First-principles data

With r2SCAN on HSE06 geometries, we obtain for the Ti–O complex (Ti_Hf–O_i) in o-hafnium oxide in Pca2_1, #29 (charge -1, spin 1/2, about C1 symmetry, nucleus: O with 1 Ti at 1.92 Å, 1 O at 2.02 Å and 2 Hf at 2.08 to 2.39 Å, part of the defect, 2.02 Å from the atom with the most spin) (remark: this charge is never the stable one; the electron may be partly the host's own; in a test radical the isotropic part was over 25% off the all-electron value) an isotropic hyperfine interaction with the oxygen-17 nucleus of -93.8 MHz and a ¹⁷O anisotropic HFCC A_aniso (A∥ = A_iso + 2A_aniso) of -61.5 MHz.